Relaxed structures from a DFT study of a Si vacancy near the interface of Si2N2O on Si(001)

They can include metastable forms and reference structures, such as a clean host or a free molecule. Learned potentials proposed many of the starting structures, and made any amorphous part.

A periodic cell (H8N50O25Si160, charge -2), relaxed in HSE06:
243
Lattice="11.5491 0 0 0 11.5491 0 -0.0578 0.2343 28.0609" pbc="T T T"
O 7.325 7.496 0.099
N 11.338 0.169 0.173
N 3.531 3.257 0.371
Si 6.547 11.475 0.687
Si 9.491 3.861 0.793
Si 1.401 0.218 0.902
Si 5.11 3.675 0.939
Si 5.872 7.626 0.886
Si 9.712 11.539 0.994
Si 1.362 7.543 1.09
Si 2.126 3.954 1.194
Si 10.524 7.516 1.341
Si 5.839 1.799 2.124
Si 5.963 9.642 2.115
Si 1.879 9.697 2.069
Si 9.556 1.967 2.234
Si 5.569 5.702 2.189
Si 9.782 9.574 2.281
Si 1.665 1.992 2.393
Si 9.776 5.542 2.481
Si 1.759 5.723 2.655
Si 3.893 9.745 3.385
Si 3.811 1.919 3.478
Si 7.627 5.777 3.464
Si 7.654 1.994 3.59
Si 7.797 9.61 3.578
Si 11.365 2.23 3.719
Si 3.817 5.902 3.691
Si 0.098 9.77 3.669
Si 11.464 4.567 4.292
Si 0.022 7.67 4.801
Si 7.715 0.041 4.902
Si 3.834 0.051 4.874
Si 3.85 3.883 4.878
Si 7.662 3.939 4.916
Si 7.711 7.693 4.915
Si 3.861 7.887 4.912
Si 11.527 0.203 4.955
Si 1.774 4.059 6.001
Si 9.722 4.104 6.048
Si 5.767 0.077 6.239
Si 9.682 7.814 6.239
Si 1.888 7.868 6.233
Si 1.919 0.148 6.265
Si 9.614 0.118 6.3
Si 5.745 3.93 6.258
Si 5.781 7.815 6.276
Si 1.881 2.161 7.492
Si 9.654 2.155 7.496
Si 1.941 5.874 7.516
Si 5.768 2.023 7.603
Si 5.745 5.859 7.615
Si 9.616 5.88 7.59
Si 5.773 9.743 7.642
Si 9.596 9.732 7.635
Si 1.912 9.767 7.622
Si -0.007 2.071 8.911
Si 3.801 2.101 8.906
Si 7.726 2.087 8.914
Si 0.025 5.846 8.912
Si 3.808 5.857 8.956
Si 7.689 5.868 8.964
Si -0.008 9.742 8.982
Si 3.833 9.771 8.991
Si 7.684 9.772 9.014
Si -0.009 0.16 10.299
Si 3.823 0.202 10.304
Si 7.696 0.194 10.335
Si 0.005 3.951 10.342
Si 0.015 7.761 10.271
Si 3.825 7.795 10.284
Si 7.667 7.802 10.306
Si 7.681 3.948 10.364
Si 3.817 3.952 10.37
Si 9.629 7.766 11.6
Si 1.912 0.209 11.681
Si 5.74 0.201 11.697
Si 9.632 0.153 11.683
Si 5.742 3.923 11.742
Si 9.628 3.933 11.724
Si 1.921 7.797 11.657
Si 5.731 7.768 11.653
Si 1.896 3.938 11.776
Si 5.704 9.734 12.922
Si 9.638 9.698 12.91
Si 1.909 9.783 12.918
Si 9.585 5.896 13.028
Si 9.666 2.02 13.147
Si 1.925 5.909 13.084
Si 5.751 5.86 13.07
Si 1.893 2.034 13.229
Si 5.728 2.053 13.216
Si 7.67 9.588 14.163
Si 3.784 9.735 14.3
Si 0.009 9.857 14.259
Si 7.678 5.815 14.433
Si 11.5 6.023 14.37
Si 7.738 1.975 14.498
Si 3.858 5.835 14.478
Si 3.794 2.013 14.678
Si -0.026 2.066 14.669
Si 7.659 11.398 15.574
Si 3.775 7.838 15.696
Si 7.599 7.791 15.697
Si -0.019 8.029 15.655
Si 0.006 4.218 15.832
Si 7.812 3.927 15.875
Si 3.796 11.463 15.892
Si 11.445 11.515 15.933
Si 3.813 4.031 16.058
Si 9.55 8.254 16.897
Si 5.847 10.711 16.881
Si 5.652 8.191 17.041
Si 1.854 7.885 17.08
Si 5.898 3.684 17.218
Si 9.362 11.141 17.153
Si 9.729 4.457 17.288
Si 1.805 4.658 17.315
Si 1.833 11.115 17.265
O 9.283 1.018 18.006
N 1.695 6.318 18.027
N 1.907 9.457 17.995
N 9.099 9.616 18.046
N 6.084 2.204 18.255
H 10.033 3.386 18.258
Si 9.775 6.611 18.448
O 5.33 7.265 18.407
O 1.515 3.502 18.47
N 1.94 0.659 18.623
N 6.303 4.698 18.623
Si 6.15 0.504 18.724
N 8.268 7.18 19.082
Si 1.736 2.216 19.422
Si 5.499 5.987 19.418
Si 8.844 1.464 19.488
Si 6.639 3.268 19.5
Si 8.306 8.872 19.475
N 11.027 7.049 19.638
N 4.856 11.217 19.606
Si 3.315 0.344 19.733
Si 1.124 6.557 19.685
Si 1.666 9.456 19.703
N 7.49 0.488 19.876
H 7.911 6.698 19.9
O 6.821 9.401 19.945
N 3.374 2.056 19.977
N 8.239 3.021 19.963
N 4.112 5.142 20.006
O 0.091 9.649 20.06
O 10.119 1.179 20.443
N 2.112 7.91 20.353
N 2.532 10.623 20.637
Si 4.121 3.421 20.67
Si 10.851 8.391 20.733
O 5.712 3.125 20.84
N 1.35 5.31 20.782
O 6.26 6.494 20.824
Si 5.513 10.024 20.762
N 0.806 2.498 20.927
N 9.235 8.802 20.939
Si 3.002 5.479 21.254
N 4.724 8.604 21.452
Si 7.489 0.343 21.596
Si 10.845 2.074 21.591
Si 8.428 3.26 21.68
O 10.036 3.497 21.777
Si 1.35 3.894 21.801
Si 3.073 8.137 21.83
N 3.067 3.886 21.887
N 6.017 11.155 21.994
H 7.69 4.435 22.123
Si 5.901 7.453 22.118
O -0.045 8.15 22.203
Si 2.415 10.77 22.319
N 8.705 10.98 22.341
N 8.038 1.77 22.486
N 3.064 6.586 22.527
Si 8.686 9.295 22.483
N 7.174 8.467 22.747
O 1.08 11.455 22.849
O 3.608 11.714 22.763
N 2.565 9.244 23.026
Si 5.129 0.338 23.24
N 10.745 1.428 23.207
Si 9.137 0.718 23.414
N 5.131 2.05 23.397
N 0.788 4.244 23.421
H 6.005 2.55 23.469
N 5.377 6.389 23.479
H 6.835 8.742 23.667
Si 11.076 8.039 23.769
Si 0.806 1.111 23.903
O 7.938 6.043 23.878
N 9.73 9.12 23.912
N 2.163 2.17 23.983
Si 3.766 5.985 24.019
N 10.508 6.47 23.968
Si 3.826 2.613 24.327
Si 11.287 5.057 24.408
N 3.47 4.333 24.475
Si 6.521 5.965 24.632
Si 2.13 9.315 24.691
Si 1.85 3.742 24.757
N 5.428 11.359 24.823
Si 9.189 5.917 24.855
N 0.845 8.144 24.884
H 1.641 10.637 24.932
N 8.535 11.575 24.91
N 9.856 4.334 25.041
H 5.293 10.406 25.124
O 6.549 4.473 25.254
Si 9.208 10.037 25.284
O 0.546 0.703 25.447
N 3.199 6.815 25.425
N 0.772 5.383 25.801
O 6.435 7.128 25.769
Si 1.504 6.907 25.909
O 3.317 9.303 25.853
N 4.115 2.049 25.972
Si 5.425 0.975 26.083
O 8.088 9.184 26.104
N 6.87 1.953 26.151
N 9.801 1.734 26.35
O 8.902 6.687 26.251
O 10.417 10.475 26.277
Si 8.265 0.977 26.396
N 1.632 3.162 26.392
Si 9.76 3.43 26.491
Si 10.979 0.464 26.563
Si 6.884 3.617 26.626
Si 7.691 7.71 26.62
Si 3.477 7.928 26.734
Si 2.945 2.361 27.185
Si 0.819 4.351 27.322
N 8.371 3.873 27.392
N 1.94 7.514 27.484
O 5.458 11.657 27.464
O 5.784 4.224 27.593
N 10.779 4.014 27.72
O 2.424 0.924 27.797
O 4.684 8.029 27.755
N 8.145 0.25 28
H 9.98 7.628 28.007

A periodic cell (H8N50O25Si160, charge -2), relaxed in HSE06:
243
Lattice="11.5491 0 0 0 11.5491 0 -0.0578 0.2343 28.0609" pbc="T T T"
O 2.29 0.916 0.062
O 7.32 7.492 0.08
N 11.236 0.204 0.183
N 3.398 3.311 0.549
Si 9.463 3.904 0.717
Si 6.505 11.506 0.71
Si 5.865 7.631 0.867
Si 1.362 7.757 0.906
Si 9.625 0.107 0.989
Si 5.037 3.661 1.005
Si 10.48 7.802 1.007
Si 1.156 0.406 1.147
Si 1.895 3.863 1.357
Si 9.645 5.857 2.089
Si 5.955 9.638 2.109
Si 1.887 9.81 2.061
Si 5.842 1.791 2.177
Si 9.672 2.081 2.223
Si 5.595 5.701 2.188
Si 1.93 5.958 2.337
Si 9.764 9.674 2.26
Si 0.46 1.99 2.95
Si 3.714 1.85 3.373
Si 7.668 5.801 3.437
Si 3.905 9.76 3.394
Si 7.749 1.988 3.544
Si 11.517 5.758 3.588
Si 7.799 9.603 3.565
Si 0.114 9.707 3.63
Si 3.832 5.89 3.686
Si 0.151 3.723 4.717
Si 0.139 0.207 4.757
Si 3.926 3.789 4.793
Si 3.928 0.077 4.866
Si 7.758 3.909 4.867
Si 0.01 7.726 4.906
Si 7.716 7.685 4.902
Si 3.899 7.873 4.892
Si 7.789 11.587 4.878
Si 9.751 3.827 6.128
Si 9.76 0.067 6.176
Si 2.008 3.847 6.165
Si 5.815 3.914 6.199
Si 1.962 7.761 6.248
Si 1.988 11.598 6.21
Si 5.846 11.585 6.227
Si 9.65 7.721 6.275
Si 5.804 7.779 6.281
Si 1.995 5.773 7.539
Si 1.984 1.968 7.579
Si 5.826 1.991 7.568
Si 9.669 1.967 7.571
Si 9.702 5.738 7.559
Si 5.803 5.806 7.599
Si 1.955 9.696 7.601
Si 5.838 9.707 7.636
Si 9.674 9.7 7.586
Si 0.047 1.981 8.934
Si 3.899 2.003 8.942
Si 7.741 1.988 8.943
Si 0.078 5.768 8.924
Si 7.756 5.777 8.936
Si 3.875 5.787 8.959
Si 0.043 9.677 8.971
Si 3.887 9.701 8.971
Si 7.757 9.712 8.988
Si 3.886 0.111 10.324
Si 0.059 7.698 10.265
Si 3.878 7.732 10.276
Si 7.742 7.73 10.271
Si 0.035 11.63 10.318
Si 7.725 0.104 10.353
Si 0.048 3.873 10.351
Si 3.865 3.882 10.374
Si 7.727 3.875 10.361
Si 1.968 7.742 11.648
Si 5.795 7.704 11.629
Si 9.676 7.708 11.598
Si 1.959 0.149 11.687
Si 5.783 0.113 11.723
Si 5.788 3.865 11.742
Si 9.667 3.875 11.727
Si 9.667 11.642 11.691
Si 1.941 3.882 11.779
Si 9.669 9.64 12.914
Si 1.943 9.725 12.92
Si 5.745 9.653 12.932
Si 9.621 5.843 13.028
Si 5.793 5.808 13.064
Si 1.96 5.86 13.08
Si 1.927 1.982 13.231
Si 5.763 1.996 13.214
Si 9.697 1.967 13.151
Si 7.706 9.533 14.173
Si 3.817 9.681 14.3
Si 0.038 9.816 14.259
Si 7.712 5.769 14.435
Si -0.017 5.986 14.368
Si 7.767 1.931 14.501
Si 3.892 5.797 14.471
Si 0.003 2.03 14.67
Si 3.827 1.972 14.677
Si 7.679 11.356 15.572
Si 7.62 7.743 15.704
Si 3.793 7.796 15.698
Si -0.003 7.995 15.657
Si 0.021 4.187 15.834
Si 7.831 3.885 15.881
Si 3.822 11.423 15.883
Si 11.46 11.483 15.93
Si 3.828 4 16.054
Si 9.563 8.225 16.9
Si 5.867 10.677 16.884
Si 5.669 8.159 17.04
Si 1.869 7.864 17.079
Si 5.906 3.659 17.217
Si 9.374 11.114 17.157
Si 9.743 4.428 17.294
Si 1.815 4.642 17.317
Si 1.851 11.099 17.254
O 9.283 0.985 18.015
N 1.7 6.303 18.027
N 1.923 9.443 17.984
N 9.1 9.589 18.042
N 6.08 2.181 18.253
H 10.057 3.359 18.264
O 5.336 7.241 18.404
O 1.516 3.493 18.472
Si 9.772 6.591 18.455
N 1.954 0.658 18.599
N 6.302 4.674 18.623
Si 6.15 0.484 18.724
N 8.264 7.166 19.086
Si 1.735 2.207 19.422
Si 5.501 5.965 19.418
Si 8.841 1.443 19.495
Si 6.633 3.242 19.502
Si 8.296 8.861 19.474
N 11.023 7.04 19.639
N 4.854 11.206 19.605
Si 3.315 0.341 19.725
Si 1.121 6.549 19.683
Si 1.661 9.453 19.689
N 7.479 0.479 19.885
H 7.904 6.685 19.903
O 6.815 9.399 19.95
N 3.371 2.049 19.98
N 8.237 3.006 19.955
N 4.114 5.126 20.007
O 0.081 9.646 20.022
N 2.104 7.909 20.344
O 10.117 1.165 20.451
N 2.51 10.633 20.623
Si 4.118 3.409 20.681
Si 10.843 8.397 20.715
O 5.709 3.1 20.845
N 1.349 5.298 20.772
O 6.259 6.485 20.819
Si 5.509 10.027 20.776
N 0.804 2.487 20.929
N 9.229 8.807 20.932
Si 2.997 5.471 21.247
N 4.719 8.601 21.446
Si 7.462 0.354 21.607
Si 10.841 2.067 21.596
Si 8.423 3.262 21.671
O 10.032 3.491 21.767
Si 1.347 3.886 21.805
Si 3.064 8.141 21.819
N 3.064 3.883 21.893
N 5.989 11.173 22.016
H 7.691 4.446 22.095
Si 5.894 7.448 22.109
O 11.5 8.18 22.183
Si 2.394 10.797 22.303
N 8.685 10.99 22.336
N 8.018 1.782 22.488
N 3.05 6.587 22.512
Si 8.672 9.306 22.473
O 3.583 0.205 22.732
N 7.161 8.473 22.735
O 1.066 11.472 22.869
N 2.56 9.269 22.996
N 10.725 1.431 23.218
Si 5.089 0.357 23.269
Si 9.113 0.728 23.415
N 0.775 4.256 23.408
N 5.089 2.063 23.485
N 5.363 6.379 23.457
H 5.956 2.573 23.571
H 6.807 8.771 23.643
Si 11.064 8.068 23.745
Si 0.781 1.124 23.933
O 7.9 6.03 23.865
N 10.482 6.501 23.937
N 9.715 9.142 23.901
N 2.12 2.195 24.028
Si 3.757 5.973 23.996
Si 3.769 2.612 24.415
Si 11.265 5.084 24.37
N 3.448 4.34 24.5
Si 6.488 5.961 24.628
Si 2.14 9.342 24.658
Si 1.811 3.795 24.797
Si 9.166 5.936 24.822
N 0.846 8.175 24.834
H 1.659 10.66 24.947
N 5.337 11.365 24.858
N 8.481 11.585 24.898
N 9.827 4.353 24.986
H 5.126 10.422 25.153
O 6.477 4.482 25.273
Si 9.173 10.055 25.27
N 3.206 6.831 25.38
O 0.522 0.721 25.481
N 0.773 5.41 25.748
Si 1.513 6.937 25.843
O 6.409 7.134 25.755
O 3.389 9.325 25.76
Si 5.339 0.974 26.133
N 4.01 2.038 26.087
O 8.048 9.193 26.073
N 6.791 1.949 26.159
O 8.881 6.694 26.225
N 9.738 1.755 26.323
O 10.376 10.502 26.262
Si 8.201 0.989 26.382
N 1.602 3.224 26.437
Si 9.699 3.456 26.434
Si 10.925 0.489 26.57
Si 6.798 3.612 26.642
Si 7.671 7.718 26.594
Si 3.506 7.961 26.66
Si 2.854 2.437 27.318
N 8.305 3.902 27.356
Si 0.784 4.419 27.358
N 1.945 7.642 27.363
O 5.392 11.648 27.507
O 5.652 4.142 27.605
N 10.716 4.071 27.636
O 4.676 8.025 27.733
H 10.007 8.164 27.655
N 8.087 0.273 27.993

A periodic cell (H8N50O25Si160, charge -3, net moment 1 μB), relaxed in HSE06:
243
Lattice="11.5491 0 0 0 11.5491 0 -0.0578 0.2343 28.0609" pbc="T T T"
O 7.326 7.496 0.098
N 11.337 0.173 0.172
N 3.531 3.262 0.362
Si 6.546 11.479 0.69
Si 9.491 3.865 0.796
Si 1.401 0.225 0.902
Si 5.108 3.678 0.938
Si 5.873 7.627 0.888
Si 9.711 11.544 0.996
Si 1.367 7.552 1.09
Si 2.128 3.963 1.192
Si 10.529 7.521 1.342
Si 5.837 1.803 2.124
Si 5.962 9.645 2.114
Si 1.88 9.705 2.067
Si 9.555 1.972 2.234
Si 5.57 5.703 2.189
Si 9.782 9.578 2.28
Si 1.665 2.001 2.391
Si 9.783 5.544 2.479
Si 1.76 5.732 2.648
Si 3.893 9.749 3.384
Si 3.808 1.925 3.479
Si 7.631 5.779 3.459
Si 7.653 1.997 3.589
Si 7.797 9.613 3.576
Si 11.365 2.232 3.719
Si 3.816 5.905 3.687
Si 0.098 9.777 3.667
Si 11.461 4.562 4.31
Si 0.024 7.671 4.79
Si 7.714 0.043 4.902
Si 3.833 0.056 4.875
Si 3.845 3.889 4.879
Si 7.662 3.942 4.915
Si 7.711 7.694 4.913
Si 3.861 7.889 4.91
Si 11.527 0.208 4.952
Si 1.772 4.056 6.01
Si 9.718 4.099 6.056
Si 5.768 0.079 6.239
Si 9.685 7.815 6.231
Si 1.886 7.869 6.228
Si 9.614 0.119 6.298
Si 1.918 0.151 6.266
Si 5.742 3.932 6.256
Si 5.781 7.816 6.274
Si 1.885 2.16 7.499
Si 9.651 2.153 7.498
Si 1.939 5.878 7.514
Si 5.768 2.024 7.603
Si 5.744 5.862 7.612
Si 9.615 5.885 7.585
Si 5.773 9.742 7.639
Si 9.597 9.73 7.629
Si 1.912 9.768 7.617
Si -0.007 2.073 8.913
Si 3.805 2.096 8.911
Si 7.726 2.087 8.918
Si 0.021 5.852 8.909
Si 3.805 5.857 8.954
Si 7.687 5.87 8.96
Si -0.009 9.745 8.979
Si 3.832 9.771 8.988
Si 7.686 9.772 9.008
Si -0.007 0.162 10.301
Si 3.828 0.196 10.308
Si 7.696 0.189 10.336
Si 0.005 3.957 10.341
Si 0.013 7.766 10.273
Si 3.823 7.796 10.285
Si 7.666 7.803 10.306
Si 3.818 3.952 10.369
Si 7.681 3.951 10.363
Si 9.627 7.768 11.601
Si 1.914 0.213 11.679
Si 5.743 0.196 11.694
Si 9.631 0.155 11.68
Si 5.743 3.923 11.736
Si 9.628 3.934 11.719
Si 1.92 7.798 11.658
Si 5.73 7.768 11.653
Si 1.897 3.939 11.769
Si 5.705 9.733 12.926
Si 9.635 9.7 12.911
Si 1.91 9.787 12.918
Si 9.588 5.895 13.027
Si 9.666 2.022 13.142
Si 1.931 5.906 13.082
Si 5.751 5.858 13.068
Si 1.894 2.038 13.226
Si 5.727 2.052 13.208
Si 7.669 9.59 14.172
Si 3.786 9.735 14.306
Si 0.008 9.853 14.259
Si 7.679 5.817 14.433
Si 11.506 6.017 14.371
Si 7.737 1.978 14.496
Si 3.86 5.836 14.484
Si 3.796 2.016 14.682
Si -0.026 2.064 14.672
Si 7.657 11.409 15.574
Si 3.78 7.839 15.698
Si 7.599 7.79 15.699
Si -0.019 8.024 15.652
Si 0.011 4.208 15.832
Si 7.813 3.929 15.872
Si 3.796 11.47 15.892
Si 11.444 11.513 15.931
Si 3.813 4.032 16.058
Si 9.553 8.254 16.891
Si 5.846 10.705 16.872
Si 5.654 8.195 17.043
Si 1.855 7.882 17.075
Si 9.363 11.139 17.145
Si 5.897 3.674 17.208
Si 9.73 4.463 17.278
Si 1.809 4.66 17.307
Si 1.833 11.114 17.258
O 9.286 1.014 18.009
N 1.693 6.319 18.032
N 1.909 9.456 17.997
N 9.096 9.616 18.047
N 6.083 2.197 18.259
H 10.023 3.398 18.26
Si 9.776 6.614 18.444
O 5.327 7.259 18.409
O 1.523 3.509 18.476
N 1.939 0.658 18.624
N 6.301 4.69 18.623
Si 6.15 0.496 18.716
N 8.268 7.18 19.085
Si 1.738 2.217 19.417
Si 5.5 5.981 19.413
Si 8.841 1.46 19.486
Si 6.635 3.262 19.498
Si 8.306 8.872 19.47
N 11.026 7.05 19.645
N 4.856 11.216 19.607
Si 3.314 0.343 19.728
Si 1.122 6.558 19.683
Si 1.666 9.456 19.7
N 7.489 0.483 19.877
H 7.914 6.697 19.903
N 3.373 2.053 19.982
N 8.235 3.016 19.965
N 4.112 5.139 20.008
O 6.821 9.398 19.953
O 0.094 9.652 20.066
O 10.115 1.177 20.447
N 2.111 7.91 20.356
N 2.534 10.622 20.637
Si 4.12 3.42 20.669
Si 10.851 8.393 20.732
O 5.71 3.123 20.842
N 1.348 5.313 20.786
O 6.257 6.488 20.825
Si 5.511 10.024 20.759
N 0.804 2.499 20.927
N 9.235 8.804 20.939
Si 3 5.479 21.253
N 4.724 8.604 21.454
Si 7.487 0.34 21.594
Si 10.843 2.075 21.589
Si 8.424 3.257 21.678
O 10.032 3.496 21.78
Si 1.347 3.896 21.799
Si 3.072 8.136 21.828
N 3.064 3.885 21.887
N 6.015 11.152 21.995
H 7.687 4.431 22.123
Si 5.9 7.451 22.113
O -0.045 8.156 22.206
Si 2.414 10.768 22.317
N 8.701 10.978 22.344
N 8.034 1.768 22.488
N 3.064 6.585 22.528
Si 8.684 9.294 22.481
N 7.174 8.461 22.748
O 1.078 11.452 22.846
O 3.605 11.707 22.777
N 2.563 9.242 23.024
Si 5.13 0.335 23.241
N 10.743 1.427 23.206
Si 9.134 0.717 23.413
N 5.13 2.046 23.395
N 0.788 4.246 23.424
H 6.004 2.549 23.461
N 5.376 6.389 23.479
H 6.837 8.732 23.67
Si 11.076 8.043 23.769
Si 0.802 1.108 23.9
O 7.939 6.041 23.877
N 9.728 9.12 23.913
N 2.163 2.166 23.98
Si 3.765 5.984 24.018
N 10.51 6.473 23.968
Si 3.826 2.611 24.324
Si 11.291 5.063 24.414
N 3.47 4.331 24.472
Si 6.521 5.966 24.629
Si 1.851 3.735 24.75
Si 2.135 9.316 24.688
N 5.435 11.36 24.824
Si 9.19 5.918 24.853
N 0.845 8.151 24.885
H 1.657 10.641 24.93
N 8.534 11.576 24.911
N 9.859 4.336 25.041
H 5.31 10.406 25.126
O 6.548 4.474 25.251
Si 9.207 10.039 25.284
O 0.544 0.701 25.445
N 3.198 6.814 25.424
N 0.762 5.398 25.812
O 6.438 7.129 25.766
O 3.326 9.303 25.846
Si 1.502 6.915 25.913
N 4.113 2.049 25.968
Si 5.425 0.977 26.084
N 6.869 1.955 26.149
O 8.087 9.185 26.104
O 8.903 6.689 26.248
N 9.801 1.736 26.346
O 10.416 10.477 26.276
Si 8.264 0.98 26.396
N 1.628 3.168 26.385
Si 9.761 3.432 26.492
Si 10.977 0.466 26.563
Si 6.885 3.62 26.625
Si 7.692 7.711 26.62
Si 3.481 7.93 26.731
Si 2.942 2.367 27.181
Si 0.818 4.357 27.322
N 8.371 3.876 27.389
N 1.944 7.526 27.481
O 5.458 11.661 27.464
O 5.783 4.226 27.59
N 10.779 4.013 27.721
O 4.69 8.03 27.749
O 2.42 0.93 27.791
N 8.144 0.254 27.999
H 9.985 7.639 28.007
